Computed values

Compound & Space group & Theory & Theoretical electronic band gap [eV] \\
\hline
Ga1 S5 Sb1 Sr2 & Cmc2$_1$ & HSE06 & 2.06 \\